Simulation summary

At the r²SCAN level, the 13 O atoms (those within 4 Å of the defect) at an O vacancy holding one H (charge +1; as H on metal; the missing O was bonded to 3 Ga; nearest metals Ga at 1.7 Å, Ga at 2.7 Å, Ga at 2.8 Å, Ga at 3.1 Å and Ga at 3.4 Å) in amorphous Ga-Zn oxide (Ga:Zn = 5:1) (remark: not checked against measurements; a learned potential made the glass; without the cell's charged background, about 0.2 eV higher per unit of positive charge) shows a mean initial-state O 1s core-level shift (CLS) in binding energy vs. the same atoms without the defect of -0.05 eV.